DFT results

[rev-vdW-DF2//r2SCAN+rVV10] α-cristobalite SiO2(101) slab with 4.9 single Si–OH groups per square nanometer of surface, reaction Si-O-H* + LaCp3 → Si-O-La(C5H5)2* + CpH (next cycle's ligand exchange; following O-H* + SiCl4 → O-SiCl3* + HCl and then O-SiCl3* + H2O → O-SiCl2(OH)* + HCl and then O-SiCl2(OH)* + H2O → O-SiCl(OH)2* + HCl and then O-SiCl(OH)2* + H2O → O-Si(OH)3* + HCl; the grafted Si is bonded to one O of the surface), cell area 1.63 nm² (remark: r2SCAN+rVV10 missed its lab check on barriers): transition-state energy above the adsorbed reactants = 0.55 eV, energy of the transition state with respect to the infinitely separated reactants = -0.73 eV, reverse barrier from the adsorbed products = 0.36 eV